* La2InO2 in I4/mmm, +1.6% biaxial strain in the (001) plane: rMS-RPBEl (remark: doubtful: the average over energy may be far from the value at the Fermi level itself, and can even change the other way) density of states within about 0.2 eV of the Fermi level 0.986 states/eV per atom
* Tl₂PdHg₂Cl₈ in C2/m: DFT-HSE06 theoretical band gap 2.9 eV
* SrFeRhAs₂ in C2: DFT-HSE06 (remark: doubtful: it includes the strain energy of another functional's geometry) energy relative to the I-4m2 order -24.45 meV/atom
* Co₂Ni₂Cu in R3m: EAM (force field) shear modulus (Hill average) 71.83 GPa, Young's modulus (Hill average) 188.1 GPa, elastic constant C11 288.7 GPa, elastic constant C12 117.1 GPa, elastic constant C13 91.28 GPa, elastic constant C33 303.7 GPa